Computed values

Calculations on the gas-phase reaction ZrCpCl3 → ZrCl3 + Cp with PBE0-D3(BJ) (remark: not checked against measurements) yield a heat of reaction, ΔH, at 298 K of 408.2 kJ mol⁻¹ and an entropy of reaction at 298 K and 1 bar of 185 J/(mol K).